Computed values

crystal	symmetry	system	functional	remark	result
bare wurtzite ZnO(10-10)	-	ordered monolayer of the thiol C12H23F3S (R-SH → RS* + H*, R = 12,12,12-trifluorododecyl, H* on a surface anion), 2.39 molecules per nm², 2 per cell	r2SCAN+rVV10 on rev-vdW-DF2 geometries	not checked against measurements	energy change per molecule on reaction of the gas with the uncoated surface (negative if energy is released) -2.95 eV
4H-carborundum	P63mc	(Mg_Si–O_C) defect complex, 4H polytype, charge -1, spin 1/2, on the hexagonal site of C and the quasi-cubic site of Si, about Cs symmetry, nucleus: Si with 4 C at 1.88 to 1.90 Å, 2.72 Å from the atom with the most spin, mean of 2 alike	DD-PBE0 on HSE06 geometries	-	atomic spin population (Voronoi partitioning) 0.055 electrons
Nb-N bond-breaking reaction in wet etching of an oxidized niobium nitride surface (modeled as the cluster NbO(OH)2-NHNbO(OH)2) by aqueous H3PO4	-	3 additional explicit waters, etchant concentration 1 mol/L, via initial coordination of the entering group to the metal	r2SCAN-D4/SMD//B3LYP-D4	this method missed its lab check; the metal has fewer neighbors than in many solids, so may react far more easily than its film; the metal may hold too few waters; ωB97M-V's barriers on metals are below measured ones; forms with a further bridge, which can be much lower, were left out	ΔG‡ at 25 °C (maximum rise in G from the reactants or any prior minimum) 30.5 kJ mol⁻¹; common logarithm of the transition-state theory (TST) rate per bond per second in 1 molar etchant at 25 °C 7.5
reaction Hf(NH2)CpCl2* → Hf(HCl)Cp(NH)Cl* on Hf/N-terminated HfN(100)	-	-	optB88-vdW//rev-vdW-DF2	this method puts whole depositions too far uphill	ΔE_rxn (species adsorbed separately) 2.78 eV
amorphous Ga-Zn mixed oxide with a molar Ga-to-Zn ratio of 2:1	-	Ga atom (neighbours O at 1.81, 1.83, 1.86 and 1.87 Å; nearest metal Zn at 3.13 Å; 6.2 Å from the defect) at an O vacancy holding one H (charge 0; as H on metal; the missing O was bonded to 2 Ga and 1 Zn; nearest metals Ga at 1.8 Å, Ga at 1.8 Å, Zn at 2.2 Å, Ga at 3.0 Å and Zn at 3.1 Å)	r2SCAN	a learned potential made the glass; this form is never the stable one in HSE06	local s spin magnetization inside the PAW sphere 0.002 electrons; α minus β p-electron population in the atom's PAW sphere 0.002 electrons; d contribution to the atomic spin moment inside the PAW sphere 0.000 electrons
added Ag atom in a-TiO2	-	midgap Fermi level	DD-PBE0 on r2SCAN geometries	not checked against measurements; a learned potential made the glass	equilibrium charge state 1 e
the reaction Al(CH3)F* → AlF* + CH3* on Al-terminated D023-ZrAl3(110)	-	-	harmonic transition-state theory on rev-vdW-DF2	this method missed its lab check on barriers	base-10 logarithm of the forward reaction rate constant in s⁻¹ at 200 °C 7.1; base-10 logarithm of the forward reaction rate constant in s⁻¹ at 300 °C 8.0; base-10 logarithm of the forward reaction rate constant in s⁻¹ at 400 °C 8.7; log10 of the reverse rate constant in s⁻¹ at 300 °C, per site at unit coverages 12.6
α-AlF3(01-12) + 1 AlF3	-	ligand transfer F* + HI → I* + HF, which hands I to the added Al atom (originally bonded to 5 F), cell area 1.92 nm²	r2SCAN+rVV10	not checked against measurements	ΔE_ads before reaction (negative if bound) -0.84 eV; ΔE (separated reactants → separated products) 0.50 eV; energy change from the separated reactants to the products as adsorbed, desorption not included -0.04 eV; desorption energy (E_des) of the gas-phase product 0.54 eV
uncharged aqueous species [Sr(C2H4NO2)(OH)(H2O)6]	-	distorted dodecahedral, singlet, ligand bound by 1 carboxyl O; ligand, in any protonation state: glycinate	ωB97M-V/SMD//B3LYP-D4 with no outer waters	-	Wiberg index of the strontium–carboxyl oxygen bond 0.05; Wiberg bond order of the Sr–hydroxide bond 0.05; minimum strontium–water Wiberg bond index 0.04; maximum Sr–OH₂ Wiberg bond index 0.06
antiparallel bilayer of MgCl2 on PtSe2 with its upper layer shifted 5/6 of the cell's long diagonal from AbC CbA stacking	-	lateral sites named A, B, C from below, anions in upper case, cations in lower case, layers strained to a common in-plane lattice, AbC AcB at 1/3	r2SCAN+rVV10	not checked against measurements	total energy relative to the AbC AcB stacking 32.85 meV per unit cell; spacing of the atomic planes bounding the van der Waals gap 3.564 angstrom; potential step (top vacuum minus bottom vacuum) 106.8 mV
gallium(III) phosphide (GaP)	-	(N_P–Si_Ga) defect complex, energetically preferred configuration in each charge state	HSE06	not checked against measurements	relaxation volume ΔV_rel of the -1 charge state, Fermi energy at the valence band edge -19.9 Å³; relaxation volume in charge state -1 with the Fermi level at the conduction band minimum -16.7 Å³; (dE_f/dε_∥)_min over orientations, (001) biaxial strain, tension positive, q = -1, EF = E_VBM 94 meV/%; maximum dE_f/dε over defect orientations for biaxial tensile strain in the (001) plane, q = -1, EF at the VBM 186 meV/%; minimum ∂E_form/∂ε over orientations, uniaxial tension along [110] with lateral relaxation, charge state -1, Fermi level at Ev -35 meV/%; upper limit over orientations of the formation energy vs. tensile strain slope, uniaxial stress along [110], charge -1, Fermi energy at the valence band edge 127 meV/%
an O vacancy in amorphous In-Mg-Zn oxide (In:Mg:Zn = 3:1:2)	-	11 sampled sites that can trap electrons, Fermi level at the conduction band minimum	r2SCAN	a learned potential made the glass; not checked against measurements	fraction of sites for which q = +2 is the stable charge state 91 %; fraction of sites for which q = 0 is the stable charge state 9 %
gallium(III) nitride (GaN)	-	(Fe_Ga–P_N) defect complex, charge 0, spin 5/2, about C3v symmetry, nucleus: Ga with 4 N at 1.94 to 1.96 Å, 4.8 Å from the atom with the most spin	PBEsol on HSE06 geometries	the isotropic part lacks core polarization	isotropic hf interaction constant a of ⁶⁹Ga 6.54 MHz; anisotropic part (A∥ − a_iso)/2 of the ⁶⁹Ga hyperfine interaction 0.54 MHz
an O dangling bond (backed by one Si) with Cl in place of the O near the interface of SiO2 on Si(001) (model 2)	-	3.8 Å into the amorphous SiO2 from interface 2	r2SCAN	one site in one model; its depth differs with its charge; not checked against measurements	passivation reaction energy (negative = exothermic) with Cl2 and O2 molecules as reservoirs, EF at mid-gap of Si -0.11 eV
amorphous In-Ga-Zn oxide (In:Ga:Zn = 5:1:3)	-	O atom (neighbours Zn at 1.93 Å (which has 3 O), Zn at 2.05 Å (5 O), Ga at 2.06 Å (5 O), In at 2.19 Å (5 O); 2.49 Å from the defect) at an O vacancy holding one H (charge +1; as H on metal; the missing O was bonded to 1 In, 1 Ga and 1 Zn; nearest metals Ga at 1.7 Å, Zn at 1.8 Å, In at 2.3 Å, Zn at 3.4 Å and In at 3.5 Å)	LAK on r2SCAN geometries	such values missed their lab check; a learned potential made the glass	electric quadrupole coupling constant C_Q of the O-17 nucleus 2.34 MHz; EFG tensor asymmetry 0.48
MoF5* → MoF4* + F* on Si-terminated tetragonal MoSi2(112) with 14.5 F/nm² preadsorbed	-	A = 1.24 nm²	harmonic transition-state theory on rev-vdW-DF2	this method missed its lab check on clean surfaces' barriers; the surface itself rearranges; the layer rearranges into a lower form than its reference; an adsorbed state may be short-lived; it may split as it lands; the layer has a lower arrangement that the search missed; counts from the reactant's rearranged layer; the top may be too high, as its layer is in a higher form than the reactant's; may include a further rebuilding of the surface; may be too fast, as any rise to the separated fragments isn't counted	base-10 logarithm of the forward reaction rate constant in s⁻¹ at 200 °C -6.8; base-10 logarithm of the forward reaction rate constant in s⁻¹ at 300 °C -3.9; base-10 logarithm of the forward reaction rate constant in s⁻¹ at 400 °C -1.8
the gas-phase oxidative addition Ir(C2H4)(acac) + CH3OH → IrH(C2H4)(CH3O)(acac)	-	acac: acetylacetonate	ωB97X-D3(BJ)	-	reaction entropy change ΔS at 298 K and a pressure of 1 bar -173.1 J/(mol K); zero-point vibrational energy contribution to the heat of reaction 2.3 kJ mol⁻¹
hydroxylated alpha-Al2O3 (0001) surface with 15.3 bridging OH groups per square nanometre	-	reaction O-AlMe2* + N2O → O-AlMe(OMe)* + N2 (oxidant's insertion; following O-H* + AlMe3 → O-AlMe2* + CH4; the grafted Al is bonded to one O and one OH of the surface), surface supercell of 1.37 nm²	ωB97M-V//r2SCAN+rVV10	not checked against measurements	adsorption energy of the reactant before it reacts (negative values mean binding) -0.38 eV; energy of the separated products relative to the separated reactants -3.81 eV; ΔE_rxn from the separated reactants to the separated products, at the most favourable site found -4.03 eV; E_rxn with the gaseous product still adsorbed, relative to the separated reactants -4.00 eV; E_des of the gaseous product 0.19 eV
reaction Rh(EtCp)(cod)* → Rh(cyclo[C(CHCH3)CHCHCHCH])(cod)* + H* on Rh(211) precovered with 7.9 O per nm²	-	1.78 nm² cell, cod: 1,5-cyclooctadiene	harmonic transition-state theory on RPBE//rev-vdW-DF2	the barrier may be too high, as the path starts above the reactants' lowest state; the surface itself rearranges; the layer rearranges into a higher form than its reference, and a lower one may exist; may be too fast, as any rise to the separated fragments isn't counted; the reactant is unbound in this method, so this means little	base-10 logarithm of the forward reaction rate constant in s⁻¹ at 200 °C -3.4; base-10 logarithm of the forward reaction rate constant in s⁻¹ at 300 °C -0.5; base-10 logarithm of the forward reaction rate constant in s⁻¹ at 400 °C 1.5
cuprite dicopper oxide	-	(Va_Cu–H_i) defect complex, charge 0, C3v symmetry, local vibrational mode: the 4th highest of 5, mostly of atoms other than the defect's H, 2-fold degenerate, in a phonon gap	r2SCAN	may depend on the cell's size and k-points	mode kinetic energy fraction on O at 1.03 Å from the defect's H 0.61; mode kinetic energy fraction on the top contributor of 4 nearby O atoms 0.08; fractional contribution of a nearby oxygen atom to the kinetic energy of the mode (2nd highest of 4 such contributions) 0.06; fractional contribution of a nearby oxygen atom to the kinetic energy of the mode (3rd highest of 4 such contributions) 0.06; fraction of the mode's kinetic energy on a nearby O atom (4th largest contribution among 4 such atoms) 0.03; proportion of the vibrational mode's kinetic energy localised on the hydrogen of the defect 0.03
added Co atom in a-Y2Si2O7	-	charge state +3, EF at midgap, averaged over the lowest-energy site of each cell	PBEsol on r2SCAN geometries	not checked against measurements; a learned potential made the glass	incorporation energy with respect to bulk Co 3.90 eV; E_sol vs. isolated Co atom -1.92 eV
Pr-doped monoclinic HfO2 (P21/c) with Pr on 18.8% of cation sites and charge-compensating vacancies on 4.69% of O sites	-	zero external stress, random alloy modelled by one Hf26Pr6O61 SQS	r2SCAN+rVV10	-	effective CN of Pr 6.5; d_mean(Pr), bond length 2.369 angstrom; effective CN of Hf 6.3; d_mean(Hf), bond length 2.119 angstrom; effective CN of O 3.2; d_mean(O), bond length 2.141 angstrom
gaseous Te(iPr)F	-	name: fluoro(isopropyl)tellurium	binary-encounter-Bethe (BEB) theory on G0W0 levels//ωB97X-D3(BJ)	not checked against measurements	electron-impact ionization rate constant (Maxwellian EEDF, Te = 2 eV) 6.7e-16 m³/s; electron-impact ionization rate constant (Maxwellian EEDF, Te = 3 eV) 4.2e-15 m³/s; electron-impact ionization rate constant (Maxwellian EEDF, Te = 5 eV) 2.3e-14 m³/s; electron-impact ionization rate constant (Maxwellian EEDF, Te = 10 eV) 1.1e-13 m³/s
diffusion of Si along the (10-12)[1-210] symmetric tilt GB in hcp Ru	-	-	RPBE	the same calculation in r2SCAN missed its lab check	energy barrier for migration along [1-210] of the pair formed by Si on a Ru site and a Ru vacancy 2.04 eV; energy barrier for migration along [10-1-1] of the pair formed by Si on a Ru site and a Ru vacancy 2.56 eV; migration energy of the Si interstitial or interstitialcy along [1-210] 0.77 eV
(111) crystal plane of beta-phase PbF2, as a surface	-	ligand transfer F* + SiCl2(CH3)2 → Cl* + SiFCl(CH3)2, which hands Cl to a top Pb atom (originally bonded to 7 F), cell area 1.35 nm²	rev-vdW-DF2//r2SCAN+rVV10	not checked against measurements	energy of the most strongly bound state found relative to the separated reactants -0.92 eV
Ge(100)-(2×1):I with one I per dimer atom	-	etch step (*Ge)2(*GeI)GeI + I2(g) → (*Ge)(*GeI)GeI2 + *GeI (I2 breaking the Ge-Ge back bond), in-plane cell area of 1.28 nm²	r2SCAN+rVV10	its k-points omit Γ, so the gap may be too wide	highest occupied orbital energy of the initial slab on the absolute vacuum scale -5.54 eV; vacuum-aligned LUMO level of the starting slab -4.41 eV
reaction Co(tmeda)Cl2* + Si* → Co(tmeda)Cl* + SiCl* on Co/Si-terminated CoSi2(110)	-	tmeda: tetramethylethylenediamine	harmonic transition-state theory on RPBE//rev-vdW-DF2	-	log10 of the forward rate constant in s⁻¹ at 200 °C, per site at unit coverages 9.6; log10 of the forward rate constant in s⁻¹ at 300 °C, per site at unit coverages 10.2; log10 of the forward rate constant in s⁻¹ at 400 °C, per site at unit coverages 10.6; log10 of the reverse rate constant in s⁻¹ at 300 °C, per site at unit coverages -2.7
hafnium monocarbide (HfC)	Fm-3m	point defect Ir_C	optB86b-vdW on r2SCAN geometries	not checked against measurements	Ir impurity formation energy, referenced to bulk Ir and diamond 5.51 eV
amorphous In-Zn mixed oxide with a molar In-to-Zn ratio of 2:1	-	O atom (bonded to 2 In and 1 Zn; 3.68 Å from the defect) at an O vacancy (charge +2; the missing O was bonded to 1 In and 3 Zn; nearest metals Zn at 1.9 Å, Zn at 2.3 Å, Zn at 2.4 Å, In at 2.5 Å and In at 3.3 Å)	r2SCAN	not checked against measurements; a learned potential made the glass; without the cell's charged background, about 0.2 eV higher per unit of positive charge; with the core hole its sign may differ	initial-state O 1s core-level binding energy shift relative to the O average in the defect-free film -0.72 eV; defect-induced initial-state shift in the O 1s binding energy of the same atom -0.07 eV
gaseous ZrCl3(hmds)⁻	-	doublet, anion of: (bis(trimethylsilyl)amido)trichlorozirconium	ωB97X-D3(BJ)	-	energy of zero-point vibrations 6.335 eV
amorphous multicomponent oxide with In, Ga and Zn cations in a mole ratio of 3:2:1	-	Ga atom (bonded to 4 O; 3.47 Å from the defect) at an O vacancy (charge 0; the missing O was bonded to 3 In; nearest metals In at 1.7 Å, In at 2.0 Å, In at 2.3 Å, Ga at 3.0 Å and Ga at 3.5 Å)	r2SCAN	such values missed their lab check; a learned potential made the glass	⁷¹Ga quadrupole coupling constant (C_Q) 20.9 MHz; EFG tensor asymmetry 0.41
perovskite BaZrO3 with 1 La for Ba and 1 K for Ba in 8 formula units	-	lowest arrangement found, stress-free, space group P-4m2, pseudocubic axes a ≤ b ≤ c, single domain at 0 K and fixed strain	PBEsol	not checked against measurements	large-signal permittivity along b over ±1 MV/cm 54.0; induced polarization ΔP along b at E = 1 MV/cm 4.69 μC cm⁻²; volumetric capacitive energy density at 1 MV cm⁻¹ along b 2.36 J/cm³